DFT results

## tetragonal Fe-Ni compound Fe3Ni2 (P4/mmm), Co atom occupying a Ni lattice site (Co(Ni)) (site 2 of 2), 12.5% Co substitution
GGA-PBE results
average DOS within approximately ±0.4 eV of the Fermi level: 0.880 states/eV per atom
electron spin polarization in an energy window around EF: -38.93 %
total magnetization of the cell: 36.76 μB
largest local magnetic moment (spin contribution): 2.645 μB

## hexagonal Cu-Sn compound Cu3Sn (P63/mmc), Bi atom occupying a Sn lattice site (Bi(Sn)), 1-in-6 replacement
r²SCAN results
a-axis lattice constant: 5.579 Å
c lattice constant: 4.259 Å
mean distance between the dopant and its 12 nearest neighbours: 2.841 Å
ΔV_atom/V_atom: 2.227 %